DFT results

(210)-oriented monoclinic BeGaAlGeN4 surface [Pc]; r2SCAN meta-GGA; surface energy per unit area 2.1 J m-2